DFT results

DD-PBE0 on HSE06 geometries run on diamond-cubic Ge [Fd-3m], interstitial Fe, at the measured lattice, charge +1, spin 3/2, about C3v symmetry, nucleus: Ge with 4 Ge at 2.44 to 2.45 Å, 4.75 Å from the atom with the most spin, mean of 3 alike (remark: the isotropic part lacks core polarization) finished: ⁷³Ge isotropic HF parameter a = -1.68 MHz, anisotropic ⁷³Ge hyperfine coupling constant b (A∥ = a + 2b) = -0.17 MHz
PBEsol on HSE06 geometries run on rutile germanium oxide, Ni(Ge), charge -2, spin 1, about D2h symmetry, nucleus: Ge with 6 O at 1.81 to 1.93 Å, 2.84 Å from the atom with the most spin, mean of 2 alike (remark: the isotropic part lacks core polarization) finished: ⁷³Ge isotropic HF parameter a = 3.87 MHz, anisotropic ⁷³Ge hyperfine coupling constant b (A∥ = a + 2b) = -0.05 MHz